First-principles data

Formula, Space group, Method, Remark, Result
Ag5AuInSn, I212121, r2SCAN+D3(BJ), doubtful, density of states within about 0.4 eV of the Fermi energy 0.292 states/eV per atom
WVS₄, #187, PBE+D3(BJ), -, density of states within about 0.4 eV of the Fermi energy 0.299 states/eV per atom; degree of spin polarisation around EF -18.92 %; highest spin moment of any atom 0.678 Bohr magnetons
Pt₉Ga₂Sn, #164, revPBE, -, density of states within about 0.4 eV of the Fermi energy 0.479 states/eV per atom
Ta₃Nb₄VN₈, #8, GGA-PBE, -, density of states within about 0.4 eV of the Fermi energy 0.121 states/eV per atom